Calculated properties

We ran DFT-r2SCAN on CsRbSe$_3$ (Cmc2$_1$) and found that its mean atomic volume is 36.6 Å³/atom.
When Rh$_2$F$_{13}$ (P$\bar{1}$) is calculated with DFT-r2SCAN, the mean atomic volume is 14.3 Å³/atom.